DFT results

With r2SCAN meta-GGA, we obtain for Ni2CaAs2 [I4/mmm] a minimum over directions of the r2SCAN phonon-limited resistivity ρ at 300 K of 17.34 μΩ·cm.
Calculations on CuPt2Li [R-3m] with phonons alone in PBEsol, at 300 K, with spin-orbit coupling yield a resistivity due to phonon scattering at 300 K, calculated with spin-orbit interaction of 5.65 μΩ·cm and an electron MFP at 300 K, SOC included of 18.7 nm.
Calculations on CoThSi2 [Cmcm] with r2SCAN meta-GGA yield a solar absorption efficiency of a flat surface of 45 %, a −ε′/ε″ (633 nm) of 0.00 and a reflectance (633 nm) of 49 %.
With DD-r2SCANH with spin-orbit coupling, we obtain for Ca3PbS4 [Cmmm] a bandgap difference (lowest direct − fundamental, DD-r2SCANH) of 0.00 eV.